Computed values

compound; system; method; remark; ¹⁷O quadrupolar coupling constant C_Q [MHz]; electric field gradient asymmetry parameter
underdense amorphous InGaZnO₄ of density 5.53 g/cm³; "O atom (bonded to 1 In, 1 Ga and 1 Zn; 3.60 Å from the defect) at interstitial H (charge -1; as a hydroxyl; nearest metals Zn at 2.5 Å, Zn at 2.5 Å, In at 2.6 Å, Ga at 2.7 Å and Ga at 2.9 Å)"; r2SCAN; "such values missed their lab check; a learned potential made the glass; metals trap two of the electrons, and in HSE06 such forms are almost never as stable as charge +1"; 5.73; 0.43
amorphous In-Zn oxide (In:Zn = 1:1); O atom (bonded to 2 In and 1 Zn at 1.93 to 2.18 Å), defect-free, quenched sample 1; r2SCAN; "such values missed their lab check; a learned potential made the glass"; -5.81; 0.84